Calculated properties

| crystal | case | functional | remark | result |
|---|---|---|---|---|
| non-crystalline Si<sub>2</sub>N<sub>2</sub>O with functional groups at areal densities of 1.7 nm⁻² (NH<sub>2</sub>), 3.4 nm⁻² (OH) and 3.4 nm⁻² (NH) | etch step (*N)(*O)2Si(OH) + H2O(g) → (*O)2Si(OH)2 + *NH (H2O breaking the Si-N back bond, with a neighbouring group of the surface as the proton's relay), surface Si with pre-reaction bonds to O of 1.62, 1.63 and 1.63 Å and to N of 1.71 Å, of which the 1.71 Å one breaks, lateral cell area 1.18 nm² | RPBE//r2SCAN+rVV10 | not checked against measurements; one patch of a glass that a learned potential made; one site of one small amorphous model; the surface is metastable, as it has a lower form | reactant adsorption energy (negative if bound) -0.43 eV |
| Si(100)-(2×1) slab fully Cl-capped at the dimers, one Cl per dimer atom | etch step (*Si)2(*SiCl)SiCl + Cl(g) → (*Si)(*SiCl)SiCl2 + *Si• (Cl• breaking the Si-Si back bond; biaxially strained by -2%), 1.14 nm² supercell | r2SCAN+rVV10 | not checked against measurements; its electronic state is in doubt; the radical is already chemically bound; without the halogen atom's spin-orbit coupling | adsorption energy before reaction (negative if bound) -1.37 eV |
| mixed OH/H termination of Si<sub>0.5</sub>Ge<sub>0.5</sub>(100), with OH on the dimer Si and H on the dimer Ge, on alternate sides of the row | etch step (*GeH)(*Si)2Si(OH) + HBr(g) → (*GeH)(*Si)SiBr(OH) + *SiH (HBr breaking the Si-Si back bond), before the step the site Si has bonds of 1.66 (to O), 2.35 and 2.37 (to Si) and 2.47 Å (to Ge), 1.22 nm² slab cell | r2SCAN+rVV10 | not checked against measurements; one random arrangement of the alloy | adsorption energy before reaction (negative if bound) -0.45 eV; best-site reaction energy, ΔE<sub>r</sub>, with the separated reactants as the zero of energy -0.70 eV |
| H-covered AlN(000-1) | reaction GeH4(g) + H* → GeH3* + H2(g) (exchange with a surface group; the molecule's Ge atom gives one of its own H atoms to the leaving group, and takes the surface's) at a surface N atom, H on three of every four top atoms, 1.00 nm² cell | HSE06-D3(BJ)//r2SCAN+rVV10 | not checked against measurements | reactant adsorption energy (negative if bound) -0.44 eV; overall reaction energy ΔE (isolated reactants → isolated products) -0.07 eV; ΔE (separated reactants → adsorbed products, before desorption) -0.20 eV; volatile by-product desorption energy 0.13 eV |
| Ge(001)-(2×1):H surface, apart from the reacting sites | reaction Al(CH3)3(g) → Al(CH3)2* + CH3* (dissociative adsorption) at the two atoms of one dimer (bare Ge and bare Ge), 2.56 nm² supercell | RPBE//r2SCAN+rVV10 | not checked against measurements | adsorption energy before reaction (negative if bound) 0.08 eV; ΔE<sub>rxn</sub> from the separated reactants to the product -0.94 eV |
| α-Al<sub>2</sub>O<sub>3</sub>(0001) bearing 15.3 bridging OH per nm² (hydroxylated) | reaction O-Ti(OiPr)3* + H2O → O-Ti(OH)(OiPr)2* + iPrOH (co-reactant's ligand exchange; following O-H* + Ti(OiPr)4 → O-Ti(OiPr)3* + iPrOH; the grafted Ti is bonded to one O and two OH of the surface), cell area 1.37 nm² | rev-vdW-DF2//r2SCAN+rVV10 | not checked against measurements | reactant adsorption energy (negative if bound) -0.74 eV; overall reaction energy ΔE (isolated reactants → isolated products) 0.31 eV; reaction energy ΔE at the best site sampled, with reactants and products at infinite separation 0.22 eV; ΔE (separated reactants → adsorbed products, before desorption) -0.33 eV; volatile by-product desorption energy 0.64 eV |
| hydroxylated (111) surface of bixbyite-type In<sub>2</sub>O<sub>3</sub>, bearing 3.4 bridging OH groups per square nanometre | reaction O-H* + SiH3(NiPr2) → O-SiH3* + HNiPr2 (first ligand exchange), 1.78 nm² supercell | r2SCAN+rVV10 | not checked against measurements | adsorption energy before reaction (negative if bound) -0.95 eV; reaction energy ΔE, separated reactants → separated products -0.01 eV; overall reaction energy at the best site found, separated reactants to separated products -0.96 eV; reaction energy ΔE, separated reactants → adsorbed products (before desorption) -1.28 eV; energy of desorption of the gaseous product 1.27 eV |
| SiO<sub>2</sub>(101) (α-cristobalite, 4.9 single silanols/nm²) | reaction O-InMe2* + MeOH → O-InMe(OMe)* + CH4 (co-reactant's ligand exchange; following O-H* + InMe3 → O-InMe2* + CH4; the grafted In is bonded to one O and one OH of the surface), cell area 1.63 nm² | rev-vdW-DF2//r2SCAN+rVV10 | not checked against measurements | reactant adsorption energy (negative if bound) -0.83 eV; overall reaction energy ΔE (isolated reactants → isolated products) -0.92 eV; ΔE (separated reactants → adsorbed products, before desorption) -1.03 eV; volatile by-product desorption energy 0.11 eV |
| amorphous form of AlOF | ligand transfer F* + HCOOH → HCOO* + HF, which hands HCOO to a top Al atom (originally bonded to 4 F and 2 O), 1.39 nm² supercell | HSE06-D3(BJ)//r2SCAN+rVV10 | not checked against measurements; one site of one small amorphous model; other bonds change too; the starting site has a lower form | adsorption energy before reaction (negative if bound) -1.87 eV; reaction energy before product desorption, relative to the separated reactants -0.32 eV |
| clean GaN(11-20) slab | reaction PH3(g) → PH2* + H* (dissociative adsorption; PH2 goes to the Ga atom and H to the N atom) at two bonded surface atoms (bare Ga and bare N), cell area 1.14 nm² | RPBE//r2SCAN+rVV10 | not checked against measurements | reactant adsorption energy (negative if bound) -0.36 eV; ΔE<sub>rxn</sub> (separated reactants → product) -0.98 eV |
| monoclinic HfO<sub>2</sub>(-111) with hydroxyl coverages of 2.3 OH/nm² (terminal) and 2.3 OH/nm² (bridging) | reaction O-H* + Cu(dmap)2 → O-Cu(dmap)* + Hdmap (first ligand exchange; dmap = 1-dimethylamino-2-propoxo), 1.31 nm² supercell | HSE06-D3(BJ)//r2SCAN+rVV10 | not checked against measurements | adsorption energy before reaction (negative if bound) -2.33 eV; reaction energy ΔE, separated reactants → separated products -0.59 eV; overall reaction energy at the best site found, separated reactants to separated products -1.63 eV; reaction energy ΔE, separated reactants → adsorbed products (before desorption) -2.79 eV; energy of desorption of the gaseous product 2.20 eV |
| bare silver (111) facet | etch step CF4(g) → CF3 (on 1 Ag) + F (on 3 Ag) (CF4 breaking its C-F bond), 1.15 nm² supercell | RPBE//r2SCAN+rVV10 | not checked against measurements | adsorption energy before reaction (negative if bound) 0.15 eV; ΔE from the separated reactants to the product 1.35 eV |